Calculated properties

When CaCu$_4$Ge$_2$Sr in P$\bar{6}$m2 is calculated with DFT-r2SCAN, the spectral reflectance R(λ) at 450 nm is 42 %, the spectral reflectance R(λ) at 550 nm is 48 %, the spectral reflectance R(λ) at 633 nm is 57 % and the spectral reflectance R(λ) at 650 nm is 59 %. We ran DFT-r2SCAN on HfSc$_2$Zn$_3$ in P4/mmm and found that its spectral reflectance R(λ) at 450 nm is 48 %, its spectral reflectance R(λ) at 550 nm is 53 %, its spectral reflectance R(λ) at 633 nm is 52 % and its spectral reflectance R(λ) at 650 nm is 52 %. When MgPd$_4$Zn$_2$Zr in P4/mmm is calculated with DFT-r2SCAN, the spectral reflectance R(λ) at 450 nm is 46 %, the spectral reflectance R(λ) at 550 nm is 41 %, the spectral reflectance R(λ) at 633 nm is 47 % and the spectral reflectance R(λ) at 650 nm is 49 %. When Au$_4$In$_3$Sr$_2$ in Cmce is calculated with DFT-r2SCAN, the spectral reflectance R(λ) at 450 nm is 72 %, the spectral reflectance R(λ) at 550 nm is 75 %, the spectral reflectance R(λ) at 633 nm is 76 % and the spectral reflectance R(λ) at 650 nm is 76 %. We ran DFT-r2SCAN on Ga$_2$Mg$_3$Zn$_5$ in C2/c and found that its spectral reflectance R(λ) at 450 nm is 83 %, its spectral reflectance R(λ) at 550 nm is 83 %, its spectral reflectance R(λ) at 633 nm is 83 % and its spectral reflectance R(λ) at 650 nm is 83 %. When LaPt$_4$Sn$_3$Sr$_2$ in P$\bar{4}$m2 is calculated with DFT-r2SCAN, the spectral reflectance R(λ) at 450 nm is 44 %, the spectral reflectance R(λ) at 550 nm is 49 %, the spectral reflectance R(λ) at 633 nm is 55 % and the spectral reflectance R(λ) at 650 nm is 55 %. We ran DFT-r2SCAN on Au$_4$Ga$_5$Y$_2$ in Fmmm and found that its spectral reflectance R(λ) at 450 nm is 61 %, its spectral reflectance R(λ) at 550 nm is 64 %, its spectral reflectance R(λ) at 633 nm is 67 % and its spectral reflectance R(λ) at 650 nm is 67 %. We ran DFT-r2SCAN on Ag$_4$La$_5$Pd in P4/mmm and found that its spectral reflectance R(λ) at 450 nm is 44 %, its spectral reflectance R(λ) at 550 nm is 52 %, its spectral reflectance R(λ) at 633 nm is 46 % and its spectral reflectance R(λ) at 650 nm is 48 %. When NiAuSi2 in P-3m1 is calculated with DFT-r2SCAN, the spectral reflectance R(λ) at 450 nm is 45 %, the spectral reflectance R(λ) at 550 nm is 56 %, the spectral reflectance R(λ) at 633 nm is 62 % and the spectral reflectance R(λ) at 650 nm is 62 %. We ran DFT-r2SCAN on AlSc$_2$Si in Amm2 and found that its spectral reflectance R(λ) at 450 nm is 46 %, its spectral reflectance R(λ) at 550 nm is 45 %, its spectral reflectance R(λ) at 633 nm is 49 % and its spectral reflectance R(λ) at 650 nm is 50 %. When YNiIn6 in P4/mmm is calculated with DFT-r2SCAN, the spectral reflectance R(λ) at 450 nm is 65 %, the spectral reflectance R(λ) at 550 nm is 65 %, the spectral reflectance R(λ) at 633 nm is 65 % and the spectral reflectance R(λ) at 650 nm is 64 %. When VMn in Pm-3m is calculated with DFT-r2SCAN, the spectral reflectance R(λ) at 450 nm is 49 %, the spectral reflectance R(λ) at 550 nm is 47 %, the spectral reflectance R(λ) at 633 nm is 47 % and the spectral reflectance R(λ) at 650 nm is 47 %.